DFT results

Compound & Symmetry & Case & Functional & Result \\
\hline
trigonal ordered Cd$_{0.75}$Mg$_{0.25}$Se$_{0.75}$Te$_{0.25}$ & P3m1, trigonal & +1.5% uniaxial strain parallel to [11-20] & HSE06@PBE & computed smallest direct gap 1.402 eV \\
rhombohedral ordered Nb$_{0.5}$Ta$_{0.5}$C & R-3m, rhombohedral & - & GGA-PBEsol & density 11.26 g/cm³; mean distance to the nearest neighbour 2.218 Å; lattice constant a 3.144 Å; lattice constant c 30.80 Å; mean distance from the Nb site to its 6 nearest neighbours 2.227 Å \\